Simulation summary

Crystal	Space group	System	Theory	Remark	Result
VMg4S5	I4/m	-	r2SCAN+rVV10	-	heat of formation -1.60 eV/atom
Sn2Ti10C9	R-3m	-	DFT (r2SCAN)	-	shear modulus 136 GPa; modulus of elasticity 330 GPa
AuPd4Hf9	P4/mmm	-	DFT (r2SCAN)	-	ρ_calc 13.64 g/cm³; decomposition energy ΔE_d (compound minus competing phases) 19 meV per atom; cohesion energy 6.01 eV/atom; DOS at the Fermi level 0.67 per eV per atom
Pt3CaP(201) surface	P4/nmm	-	learned potential, on a structure that it relaxed and DFT didn't	-	machine-learning force field (MLFF) adsorption energy ΔE_ads of O at a geometry relaxed only with the MLFF 0.39 eV
RbKNa2Bi2Si2O7(CO3)2	P-1	-	r2SCAN+rVV10	or more	m_h* along the heaviest direction 50 m_0
Bi2Te3O12	C2/c	-	DFT (r2SCAN)	-	heat of formation -1.12 eV/atom
Cu2NdLaO2Se2(112) surface	Pmma	slab: large	the study of adsorption in HSE06 (starting from r2SCAN's structures)	-	ΔE_ads(CO) at the HSE06 level -0.45 eV
Zn19SnC20N40(111) surface	P1	-	DFT (r2SCAN)	-	specific surface energy 0.38 J m⁻²
Sr8NiFe6RhO24	P4/mmm	-	DFT (r2SCAN)	-	largest site-resolved magnetic moment 3.19 μB; spontaneous magnetization 0.69 T; magnitude of the spin polarization at the Fermi level 62 %; energy advantage of parallel spin alignment over the best alternative arrangement 22 meV per magnetic atom
ZrGa2	P63/mmc	(11-22) surface	DFT (r2SCAN)	-	WF 4.06 eV
Y3ScO6	Ia-3	-	DFT (r2SCAN)	-	volume per atom 14.1 A^3/atom
Ge5O25As6	R-3	-	r2SCAN+rVV10	-	energy separation to the next conduction band at the CBM 1.84 eV; smallest separation ΔE_min to the next band for near-edge hole states 0.00 eV; smallest principal effective mass of holes 3.76 m_0; m_h* along the heaviest direction 9.86 m_0; absolute VBM offset between spin channels 0.00 eV; energy separation between the highest and second-highest valence bands at the VBM k-point 0.00 eV
Ni12TaSi3	Im-3m	-	DFT (r2SCAN)	-	heat of formation -0.39 eV/atom
NaAgAl2(CO3)2(OH)4	C2/m	-	r2SCAN+rVV10	-	compression modulus 70 GPa
Al2Ga2CuSb3Te2(001) surface	I-4m2	-	DFT (r2SCAN)	-	specific surface energy 0.30 J m⁻²
Ag2Ba8As2Se3S	P-4m2	neutral Ag vacancy, Ag-rich	DFT (r2SCAN)	-	energy of formation -0.19 eV